Crystal; Symmetry; System; Theory; Remark; Result
Ga4AlAs3Sb2; Cm, No. 8; -; OFR2; -; theoretical HOMO-LUMO gap 0.000 eV
Fe4As4SbP3; Cm, No. 8; -; HSE06; -; theoretical VBM–CBM gap 1.30 eV
hafnium(IV) telluride (HfTe2); P6_3mc, No. 186; neutral interstitial O (O_i), 24 atoms per supercell; HISS; -; D(E) averaged from about 0.4 eV below to about 0.4 eV above EF 0.046 states/eV per atom
Ga3AlN2P2; Amm2, No. 38; Hg incorporated on the Al sublattice (Hg_Al), substitution level 1/4; LDA; doubtful: it includes the strain energy of another functional's geometry; ΔE_sub 2.83 eV
Cs2AgGaCl6; Fm-3m, No. 225; (110) surface, 10.8 Å thick layer; PBEsol; -; surface energy per unit area 0.19 J m-2
MnPdNi4; P-1, No. 2; -; BEEF-vdW; -; "D(E) averaged from about 0.4 eV below to about 0.4 eV above EF 1.159 states/eV per atom; DOS spin polarization near EF -38.11 %; highest spin magnetic moment among all atomic sites 3.424 Bohr magnetons"
orthorhombic silver gallium disulfide; -; (010) surface, 7.9 Å thick layer; r2SCAN; -; surface energy per unit area 0.42 J m-2
Co7Cu; R-3m, No. 166; Fe incorporated on the Co sublattice (Fe_Co) (site 4 of 4), doped with 14.3% iron; r²SCAN+rVV10; -; "D(E) averaged from about 0.4 eV below to about 0.4 eV above EF 0.730 states/eV per atom; DOS spin polarization near EF -64.22 %; net spin magnetic moment per cell 13.66 Bohr magnetons; highest spin magnetic moment among all atomic sites 2.841 Bohr magnetons"
NaYTl2Cl6; R-3, No. 148; -; PET-OMat-S (machine-learned potential); without LO-TO splitting; maximum zone-center phonon frequency (no LO-TO splitting) 261 cm⁻¹
NiAg2Al5; R3m, No. 160; -; PET-OMat-S (machine-learned potential); -; "single-crystal elastic constant C44 38.67 GPa; νH 0.334; longitudinal wave speed cL in a polycrystal 5.048 km/s; polycrystalline transverse sound velocity 2.518 km/s; elastic-constant Debye temperature TD 335.0 K"
CoPt2Ni2Si4; P3m1, No. 156; (11-20) surface, 3.9 Å thick layer; r²SCAN+rVV10; -; surface energy per unit area 1.79 J m-2
TaNb2WS8; R3m, No. 160; -; HSE06+D3(BJ); -; D(E) averaged from about 0.4 eV below to about 0.4 eV above EF 0.431 states/eV per atom
TiPd8; I4/mmm, No. 139; (001) surface, 7.7 Å thick layer; HSE06; -; D(E) averaged from about 0.2 eV below to about 0.2 eV above EF 0.393 states/eV per atom
CaCuIn2; Cmcm, No. 63; -; PBEsol; -; formation enthalpy -0.36 eV per atom
Sr2ZnTeO6; C2/m, No. 12; Ag incorporated on the Zn sublattice (Ag_Zn), substitution level 1/4; r2SCAN; -; ΔE_sub 3.99 eV
CaNi4Si2; I4/mcm, No. 140; (101) surface, 5.1 Å thick layer; r2SCAN; doubtful: the cells may differ in a second way, such as a distortion that only some of them made, so their differences needn't come from the stated change; work function 3.57 eV
TiGa6; P6_3/mmc, No. 194; Mg incorporated on the Ti sublattice (Mg_Ti), substitution level 1/6; r2SCAN; -; "lattice constant a 5.550 angstrom; c lattice constant 8.996 angstrom; ⟨dNN⟩ (dopant site, 12-fold coordination) 2.770 angstrom; relative change in mean atomic volume 1.173 %"
Hf2TaS3Te3; Cm; sheet, 2 layers; HSE03; doubtful; work function 4.68 eV
NbMoWSe6; Cm, No. 8; -; optB88-vdW; doubtful: it includes the strain energy of another functional's geometry; energy of mixing ΔE_mix (reference states: NbMo2Se6 and NbW2Se6, both in space group Cm) -0.822 meV atom⁻¹
PuPt2Si2; Cmme, No. 67; Ga incorporated on the Si sublattice (Ga_Si) (4-fold site), substitution level 1/12; PET-OMat-S (machine-learned potential); not the ground state; ΔE_sub 0.33 eV
TiPd3Zn2; P4/mmm, No. 123; -; r²SCAN+D3(BJ)-ATM; -; magnetic moment per atom 0.13 μ_B/atom
Ta2WSi2; P4/mbm, No. 127; (100) surface, 13.1 Å thick layer; MACE-MPA-0 (machine-learned potential); -; surface energy per unit area 2.61 J m-2
Ta2CN; P-6m2, No. 187; (11-20) surface, 4.5 Å thick layer; r2SCAN; -; work function 4.26 eV
Nb5Mo4; I4/mmm, No. 139; (110) surface, 13.6 Å thick layer; HSE06; -; theoretical VBM–CBM gap 0.00 eV
Ag3Cd2HgP3S12; C2, No. 5; -; PBEsol; -; formation enthalpy -0.30 eV per atom
FeRh4; I4/mmm, No. 139; neutral missing Rh atom (v_Rh) (next to 12 Rh), 25-atom simulation cell, Rh-rich chemical potentials; PET-OMat-S (machine-learned potential); not the ground state; ΔEf 1.65 eV
CsGeO6I; P312, No. 149; -; HSE06; -; "lattice constant a 5.034 angstrom; c lattice constant 6.900 angstrom"
Co5B2P; Fmmm, No. 69; Ru incorporated on the Co sublattice (Ru_Co) (4-fold site), substitution level 1/20; PBEsol; doubtful: it relaxed to a cell whose proportions differ from the given one's by over 8%; "D(E) averaged from about 0.4 eV below to about 0.4 eV above EF 0.937 states/eV per atom; DOS spin polarization near EF -21.59 %; net spin magnetic moment per cell 7.647 Bohr magnetons; highest spin magnetic moment among all atomic sites 0.669 Bohr magnetons"
Cr8Ru5; -; slab cut parallel to the (10-11) plane, roughly 8 Å in thickness, outermost Cr sites occupied by Mo; r2SCAN; -; work function 4.34 eV
SnAt2; P6_3mc, No. 186; two-dimensional (2D) nanosheet, 1 monolayer; N12-SX; -; "theoretical minimum direct band gap 2.629 eV; harmonic average of the effective mass of holes over crystal directions 0.717 mₑ"
MnCoS2; P-4m2; sheet, 1 layer; TM; -; theoretical VBM–CBM gap 0.00 eV
W2V2S5Te3; Pm; neutral W-on-V antisite (5-fold site), 24-atom cell, from the pure elements; r2SCAN; doubtful: it includes the strain energy of another functional's geometry; ΔEf 0.44 eV